Calculations on Hf$_{2}$RhPt intermetallic in Pmc2$_{1}$ with DFT (r2SCAN) yield a nearest neighbours (Hf–Rh) of 2.61 Å and a nearest neighbours (Hf–Pt) of 2.73 Å. With DFT (r2SCAN), we obtain for Ce$_{5}$N$_{4}$F in C2/m a nearest neighbours (Ce–N) of 2.43 Å and a nearest neighbours (Ce–F) of 2.63 Å. With DFT (r2SCAN), we obtain for Ti$_{2}$NbAl$_{3}$ intermetallic in Cmmm an interband ε2 (0.5 eV) of 67, an interband ε2 (0.75 eV) of 37, an interband ε2 (1 eV) of 28, an interband ε2 (1.25 eV) of 24, an interband ε2 (1.5 eV) of 21 and an interband ε2 (2 eV) of 17. With r2SCAN+rVV10, we obtain for the silver gold gallium telluride AgAuGa$_{2}$Te$_{4}$ in I-4 a mean Bader charge (Ag) of 0.13 e, a mean Bader charge (Au) of -0.24 e, a mean Bader charge (Ga) of 0.69 e and a mean Bader charge (Te) of -0.32 e. Calculations on CsW3Br3Cl4 in P-31c with r2SCAN+U+rVV10 yield a hole mass (in the ab plane) of 19 m_e and a hole mass (along c) of 4.8 m_e. Calculations on Rb2CdZn2O4 in C2/m with DFT (r2SCAN) yield a mean electron effective mass of 0.35 electron masses. With DFT (r2SCAN), we obtain for NbV2Ru in P4/mmm a plasma frequency of 5.88 eV, a rms Fermi velocity of 6.39 ×10⁵ m/s, a resistivity times mean free path of 9.62 ×10⁻¹⁶ Ω m², a lowest plasma frequency of 5.84 eV, a highest plasma frequency of 5.91 eV and a resistivity times mean free path along best axis of 9.44 ×10⁻¹⁶ Ω m². With r2SCAN+rVV10, we obtain for the rubidium terbium neptunium sulfide Rb$_{4}$Tb$_{3}$NpS$_{8}$ in R-3m a sizes of spin moments without 4f moments (with spin-orbit coupling, Np) of 3.51 μB and a net spin moment without 4f moments (with spin-orbit coupling) of 3.87 μB per formula unit. Calculations on the nickel zinc carbide Ni$_{6}$Zn$_{2}$C in P4/mmm with DFT (r2SCAN) yield a log moment slope with log volume of 4.95 and a hydrostatic bulk modulus of 200 GPa. Calculations on ordered Mg$_{0.5}$Cd$_{0.5}$Te in P-4m2 with hybrid DFT (HSE06) yield a calculated least direct gap of 2.37 eV, a calculated band gap with spin-orbit coupling of 2.08 eV and a calculated least direct gap with spin-orbit coupling of 2.08 eV. With DFT (r2SCAN), we obtain for SrLaGa4 in P6/mmm a volume of 24.8 Å³ per atom. Calculations on SrPt$_{2}$Al$_{5}$ intermetallic in Immm with DFT (r2SCAN) yield a width of hyperbolic range of 0.00 eV and a mean interband ε2 from 800 to 2500 nm of 32. With r2SCAN+rVV10, we obtain for Ba$_{2}$RhBi$_{6}$ intermetallic in P-3m1 a mean Bader basin volume (Ba) of 27.9 Å³, a mean Bader basin volume (Rh) of 21.0 Å³ and a mean Bader basin volume (Bi) of 34.3 Å³. With r2SCAN+rVV10, we obtain for C8H12BrNO3 in P1 an electron density of states mass of 6.9 m_e, an effective density of conduction states at 300 K of 4.6e+20 per cm³, a distance to the next conduction band of 0.25 eV, a hole density of states mass of 16 m_e, an effective density of valence states at 300 K of 1.6e+21 per cm³ and a distance to the next valence band of 0.31 eV. With DFT (r2SCAN), we obtain for LaPd2As2 in P4/nmm an electrons per atom (filled shells, La 5d) of 2.1, a band centre from the Fermi level (filled shells, La 5d) of -2.81 eV, an electrons per atom (filled shells, La 4f) of 0.2, a band centre from the Fermi level (filled shells, La 4f) of -1.97 eV, an electrons per atom (filled shells, Pd 4d) of 9.2 and a band centre from the Fermi level (filled shells, Pd 4d) of -3.61 eV. With r2SCAN+rVV10, we obtain for the cesium lithium beryllium iodide CsLiBeI$_{4}$ in P2$_{1}$/m a field gradient Vzz (Cs) of -1.76 ×10²¹ V/m², a field gradient's asymmetry (Cs) of 0.29, a quadrupole coupling size (Cs) of 0.146 MHz, a highest NQR line (Cs) of 0.031 MHz, a field gradient Vzz (Li) of -0.084 ×10²¹ V/m² and a field gradient's asymmetry (Li) of 0.76.